DFT results

RPBE predicts that one adsorbed iridium atom on the (111) surface of Ir (no chemical reaction with the support) (remark: the same calculation in r2SCAN+rVV10 missed its lab check) has an adatom adsorption energy vs. free atom, sign chosen so that positive means bound of 4.72 eV.

RPBE gives an Al monomer on Pt(111) (no chemical reaction with the support) (remark: the same calculation in r2SCAN+rVV10 missed its lab check) an adatom adsorption energy vs. free atom, sign chosen so that positive means bound of 4.42 eV.

HSE06+D3(BJ)//r2SCAN+rVV10 gives a single Ru adatom on α-cristobalite SiO2(101) with 4.9 Si-H per nm² (allowing chemical reaction with the surface) (remark: the same calculation in r2SCAN+rVV10 missed its lab check; it reacts with the surface, and a lower structure may well be missing) an adatom adsorption energy vs. free atom, sign chosen so that positive means bound of 1.95 eV.

RPBE predicts that a Cu monomer on Co(0001) (no chemical reaction with the support) (remark: the same calculation in r2SCAN+rVV10 missed its lab check) has an adatom adsorption energy vs. free atom, sign chosen so that positive means bound of 2.52 eV.

r2SCAN+rVV10 gives a Mg monomer on W(110) (no chemical reaction with the support) (remark: this method missed its lab check) an adatom adsorption energy vs. free atom, sign chosen so that positive means bound of 2.43 eV.

r2SCAN+rVV10 gives one Ir adatom on F/Si(100)-(2×1) with F–Si–Si–F dimers (allowing chemical reaction with the surface) (remark: this method missed its lab check; an atom lies within the surface; it reacts with the surface, and a lower structure may well be missing) an adatom adsorption energy vs. free atom, sign chosen so that positive means bound of 6.16 eV.

r2SCAN+rVV10 predicts that a single Cu adatom on TiN(111), with a full layer of O in the places of the next N (unreacted with the surface) (remark: this method missed its lab check; an idealized termination) has an adatom adsorption energy vs. free atom, sign chosen so that positive means bound of 2.00 eV.

r2SCAN+rVV10 gives a single Au adatom on 4H-SiC(0001), with one H on each top Si atom (allowing chemical reaction with the surface) (remark: this method missed its lab check; it reacts with the surface, and a lower structure may well be missing) an adatom adsorption energy vs. free atom, sign chosen so that positive means bound of 1.27 eV.

GGA-PBEsol gives the Mo adatom on single-layer 1T-HfS₂ (no chemical reaction with the support) (remark: the same calculation in r2SCAN+rVV10 missed its lab check) an adatom adsorption energy vs. free atom, sign chosen so that positive means bound of 4.63 eV.

r2SCAN+rVV10 gives an Au monomer on Cu(111) (no chemical reaction with the support) (remark: this method missed its lab check) an adatom adsorption energy vs. free atom, sign chosen so that positive means bound of 3.46 eV.

rev-vdW-DF2 predicts that a single Pt adatom on bare wurtzite ZnO(10-10) (no chemical reaction with the support) (remark: the same calculation in r2SCAN+rVV10 missed its lab check; the program warned about an electronic state) has an adatom adsorption energy vs. free atom, sign chosen so that positive means bound of 3.02 eV.

RPBE predicts that one adsorbed ruthenium atom on the (0001) surface of Ru (no chemical reaction with the support) (remark: the same calculation in r2SCAN+rVV10 missed its lab check) has an adatom adsorption energy vs. free atom, sign chosen so that positive means bound of 4.78 eV.